Within PBEsol ΔSCF on r2SCAN+rVV10 geometries, a surface Ge atom (bonded to 3 Ge; level with the surface's top heavy atom; one of 4 alike) of clean Ge(100)-p(2×2) with buckled dimers (remark: a 3p hole stands in for the 3d one) is found to have a core-level Ge 3d5/2 binding energy (from the vacuum level, calibrated to one measured line) of 33.37 eV and a core-level Ge 3d5/2 binding-energy shift (relative to the substrate's own line) of -0.45 eV.
Within B2GP-PLYP-D3(BJ)//ωB97X-D3(BJ), the gas-phase dissociative electron attachment e⁻ + SiH3(OSiMe3) → SiH3⁻ + OSiMe3 (remark: not checked against measurements) is found to have a thermochemical threshold energy at 0 K of 4.30 eV.